With HSE, we obtain for TiRh2In [Fm-3m] (on the lattice of MgRh2In) a lowest optical-branch frequency at the BZ center (negative for an imaginary mode) of 142.5 cm⁻¹.

With GGA-PBEsol, we obtain for GaAlAs2 [R-3m] a lowest optical-branch frequency at the BZ center (negative for an imaginary mode) of 93.59 cm⁻¹, a phonon-limited in-plane resistivity ρ_ab at 300 K of 34.68 μΩ-cm, a phonon-induced electrical resistivity in the c direction at 300 K of 29.23 μΩ-cm, an electron-phonon coupling constant λ of 1.291 and a 300 K electron mean free path of 3.028 nm.

With r²SCAN, we obtain for LiBaSH [P4/nmm] a lowest optical-branch frequency at the BZ center (negative for an imaginary mode) of -164.7 cm⁻¹, a mean electronic dielectric constant ε_∞ of 4.304, a long-wavelength refractive index n_∞ averaged over polarisation directions of 2.075 and a linear birefringence (e-ray index minus o-ray index) of -0.052.

Calculations on ordered Sn0.0625Ge0.75Si0.1875 [P3m1] with GFN1-xTB (tight binding) yield a lowest optical-branch frequency at the BZ center (negative for an imaginary mode) of 24.73 cm⁻¹.